Calculated properties

formula & case & theory & remark & electronic adsorption energy ΔE$_{ads}$, exothermic negative [eV] \\
\hline
Si(nPr)Cl3 adsorbed on amorphous SiO2 with 2.1 OSiMe3 and 2.1 OH per nm² & adsorbed without dissociation, 0.69/nm² & HSE06-D3//r2SCAN+rVV10 & not checked against measurements; distant slab atoms move, so it may depend on the cell's size; one small patch, and a learned potential made the glass; the surface is metastable, as it has a lower form & -0.77 \\